DFT results

Q: What does RPBE//r2SCAN+rVV10 give for the reaction CH3* + H* → CH4(g) (recombinative desorption) at the two atoms of the upper terrace's last dimer (Si-CH3 and Ge-H) on stepped Si(001)-(2×1) (rebonded SB steps, otherwise clean) (cell cross-section 4.73 nm² parallel to the surface) (remark: not checked against measurements; a structure isn't fully relaxed; other bonds change too; the steps were kept buckled, though a level form with spins is lower in some methods)?
A: The energy change of reaction, final state = separated products is 0.75 eV.

Task: estimate the RPBE//rev-vdW-DF2 result for the reaction CHC(O)O* + O* → CC(O)O* + OH* on Ru(10-15) (remark: not checked against measurements).
Answer: reaction energy at infinite separation of the adsorbed species -0.46 eV

Task: estimate the rev-vdW-DF2 result for the formation of Ta(HBr)(NH)* from Ta(NH2)Br* on the N-terminated (10-11) facet of ε-phase TaN (remark: this method puts whole depositions too far uphill).
Answer: reaction energy at infinite separation of the adsorbed species 2.13 eV

Task: estimate the r2SCAN+rVV10//rev-vdW-DF2 result for the reaction Si2H6* + Cl* → SiH3SiH2* + HCl* on Si-terminated hexagonal MoSi2(10-11) (remark: not checked against measurements; a bond is so stretched that an adsorbate may be little more than its pieces).
Answer: reaction energy at infinite separation of the adsorbed species 0.32 eV

Task: estimate the optB88-vdW//r2SCAN+rVV10 result for the reaction SiMe3(NMe2) → SiMe3* + NMe2* (opening one of the surface's Si-O bonds; SiMe3(NMe2) = (dimethylamino)trimethylsilane) on α-cristobalite SiO2(101) with a surface OCH3 density of 4.9 nm⁻² (cell footprint 1.63 nm²) (remark: not checked against measurements).
Answer: adsorbed-product state energy with respect to the isolated reactants (with annealing of the surface) 1.85 eV

Task: estimate the rev-vdW-DF2 result for the surface reaction AlH3F_ads → AlH2F_ads + H_ads on RhAl(110), Al/Rh termination (remark: this method puts whole depositions too far uphill).
Answer: reaction energy at infinite separation of the adsorbed species -0.31 eV

Task: estimate the r2SCAN+rVV10 result for the reaction Hf(MeCp)2Me2 → Hf(MeCp)2Me* + Me* (Hf(MeCp)2Me2 = dimethylbis(methylcyclopentadienyl)hafnium) on a-Al2O3 with a surface OH coverage of 7.2 per nm² (cell footprint 2.22 nm²) (remark: not checked against measurements; one patch of a glass that a learned potential made; the slab has a lower form).
Answer: adsorbed-product state energy with respect to the isolated reactants (with annealing of the surface) -0.42 eV

Q: What does r2SCAN+rVV10 give for the reaction N-H* + Ru(dmpd)2 → N-Ru(dmpd)* + Hdmpd (Ru(dmpd)2 = bis(2,4-dimethylpentadienyl)ruthenium) at a full inhibitor layer of acetic acid (bound by AcOH + NH2* → C2H3O2* + NH3; 4.3 per nm²), less one molecule per cell, on amorphous Si3N4 surface with 4.3 NH2 nm⁻² and 4.3 NH nm⁻² (cell footprint 1.16 nm²) (remark: not checked against measurements; its edge-sharing tetrahedra may be unusually reactive; one patch of a glass that a learned potential made; the slab has a lower form)?
A: The overall reaction energy, separated reactants to separated products is 1.20 eV.

Q: What does r2SCAN+rVV10//rev-vdW-DF2 give for bond scission in CCHCHCCHC* to give CHCCHCHC* and a carbon adatom on Rh(111) with a pre-existing nitrogen adlayer of 4.0 atoms per nm² (1.01 nm² of surface per periodic cell) (remark: not checked against measurements; the layer rearranges into a higher form than its reference, and a lower one may exist; the slab's lower magnetic state isn't used)?
A: The reaction energy at infinite separation of the adsorbed species is 0.34 eV.

Q: What does optB88-vdW//rev-vdW-DF2 give for the formation of OH* and C* from COH* on the Mo/N-terminated (001) facet of β-phase Mo2N (remark: not checked against measurements)?
A: The reaction energy at infinite separation of the adsorbed species is -1.45 eV.

Task: estimate the rev-vdW-DF2//r2SCAN+rVV10 result for the reaction [O]* + Mo(NtBu)2(NMe2)2 → NMe2* + [O]Mo(NtBu)2(NMe2) (Mo(NtBu)2(NMe2)2 = bis(tert-butylimido)bis(dimethylamido)molybdenum) at a full inhibitor layer of acetic acid (bound by AcOH → C2H3O* + O* + ½ H2; 3.9 per nm²) on bare (110) face of molybdenum (cell footprint 1.54 nm²) (remark: not checked against measurements).
Answer: overall reaction energy, separated reactants to separated products 2.67 eV

Q: What does RPBE//rev-vdW-DF2 give for *BH2OCH(CH2N(CH3)2)(CH3) → *BHOCH(CH2N(CH3)2)(CH3) + *H over Cu(111) (remark: not checked against measurements)?
A: The reaction energy at infinite separation of the adsorbed species is -0.08 eV.

Task: estimate the HSE06-D3(BJ)//r2SCAN+rVV10 with a ωB97M-V cluster correction result for the etch step (*Si)2SiF2 + F(g) → (*Si)SiF3 + *Si• (F• breaking the Si-Si back bond; once the site has reacted with 1 HF) on Si(111) with one H on each top Si atom (simulation cell with a 1.15 nm² cross-section parallel to the surface) (remark: not checked against measurements; the path was followed in a higher electronic state).
Answer: energy of the product relative to the separated reactants -4.00 eV

Task: estimate the RPBE//rev-vdW-DF2 result for the surface reaction CHC(CF3)O_ads → CF3CO_ads + CH_ads over Ir(211) (remark: not checked against measurements).
Answer: reaction energy at infinite separation of the adsorbed species -0.51 eV

Q: What does HSE06-D3(BJ)//r2SCAN+rVV10 give for the etch step *TiF + *O + HF(g) + HF(g) → *TiF-F + *O-H + HF(g) (HF splitting its H-F bond over TiF and O, with a second HF as the proton's relay) on rutile TiO2(110) after surface fluorination to a terminal F coverage of 5.2/nm² and a bridging F coverage of 5.2/nm² (simulation cell with a 1.15 nm² cross-section parallel to the surface) (remark: not checked against measurements; other bonds change too; sensitive to the slab's thickness; the surface is metastable, as it has a lower form)?
A: The energy of the separated products relative to the separated reactants, at the most favourable site found is 0.33 eV.

Q: What does r2SCAN+rVV10//rev-vdW-DF2 give for Al–Br bond cleavage in Al(CH3CH(CH2)CH3)Br* to give Al(CH3CH(CH2)CH3)* and Br* on Al-terminated Al3Ta(110) (remark: this method puts whole depositions too far uphill)?
A: The reaction energy at infinite separation of the adsorbed species is 0.44 eV.